Calculated properties

formula	symmetry	method	result
Mo4NbSc	F-43m	r²SCAN	N_3d(E_F) of Sc in states/(eV·Sc atom) 0.27; N_4d(E_F) of Nb in states/(eV·Nb atom) 0.47; N_4d(E_F) of Mo in states/(eV·Mo atom) 0.40
Ga5Rh2La5	C2/m	r²SCAN	mean Bader effective charge Q_B of La 1.27 e; mean Bader effective charge Q_B of Rh -1.24 e; mean Bader effective charge Q_B of Ga -0.78 e
SnRh3Mg2	P-3m1	r²SCAN	rhodium 4d occupation number per atom 8.7; E_F-referenced center of mass of the occupied Rh 4d partial DOS -2.27 eV; tin 5s occupation number per atom 1.3; E_F-referenced center of mass of the occupied Sn 5s partial DOS -8.47 eV; tin 5p occupation number per atom 2.9; E_F-referenced center of mass of the occupied Sn 5p partial DOS -3.98 eV
CrLa2O5	Pnma	r2SCAN+U	bulk elastic modulus 115 GPa
K3Cu2CoF9	P4/mmm	r2SCAN+U	distance between the nearest copper and fluorine atoms 1.99 Å; distance between the nearest cobalt and fluorine atoms 2.02 Å; distance between the nearest potassium and fluorine atoms 2.83 Å
Rh2Nb2Ti3	I4/mmm	r²SCAN	plasma frequency 4.02 eV; v_F,rms 3.73 ×10⁵ m/s; ρλ 11.9 ×10⁻¹⁶ Ω m²; lowest Drude plasma frequency 2.18 eV; highest plasma frequency ω_p in any direction 4.68 eV; figure of merit ρλ along the optimal transport axis 8.90 ×10⁻¹⁶ Ω m²
Mn3NiZn2O8	C2/m	r2SCAN+U shifted to the HSE06 gap	calculated absorption threshold measured from the band-gap energy 0.45 eV; energy at which direct absorption first reaches 10 per micrometre 2.43 eV; direct contribution to the absorption coefficient at 589 nm 3.9 per μm; limiting efficiency of a 0.5-micrometre-thick solar cell based on the direct absorption spectrum 18.1 %
Ag4Mn3Te8	R-3m	r2SCAN+rVV10	worst-axis ρ_0λ 23.8 ×10⁻¹⁶ Ω m²; spin polarization of the current 43 %
BaTlSCl	R3m	r2SCAN+rVV10	convex hull distance ΔE_hull 80 meV atom⁻¹; cohesive energy 4.07 eV atom⁻¹; density 5.10 g/cm3; SOC-corrected formation energy -1.790 eV atom⁻¹
IrGe13Si17P	Pm	r²SCAN	ΔE_f 0.00 eV atom⁻¹
Mn3Cr4CmO12	Im-3	r2SCAN+U shifted to the HSE06 gap	static refractive index n(0) 2.30; ion-clamped dielectric constant 5.29; n(589 nm) 2.39; Abbe's number 18; energy at which direct absorption first reaches 1 per micrometre 3.31 eV; calculated absorption threshold measured from the band-gap energy 0.17 eV
Bi2Mg2Ba	I4/mmm	r2SCAN+rVV10	elastic stiffness constant C11 77.7 GPa; elastic stiffness constant C12 11.4 GPa; elastic stiffness constant C13 20.1 GPa; elastic stiffness constant C33 63.1 GPa; elastic stiffness constant C44 10.1 GPa; elastic stiffness constant C66 19.5 GPa
N2H8PaF7	P21/c	r2SCAN+rVV10 shifted to the HSE06 gap	refractive index n along [100] at λ = 589 nm 1.55; refractive index along the c axis at 589 nm 1.58; index of refraction along b at a wavelength of 589 nm 1.58
Sc2Sr2Sb2S	I4/mmm	r2SCAN+rVV10	distance between the nearest scandium and sulfur atoms 2.43 Å; distance between the nearest strontium and sulfur atoms 2.92 Å; distance between the nearest scandium and antimony atoms 3.20 Å
Cu8Pd	I4/mmm	r²SCAN	average imaginary part of the interband relative permittivity (800–2500 nm) 31
PtCo2Rb2S4	Fmmm	r²SCAN	absolute local spin moment on Co including SOC 1.11 μB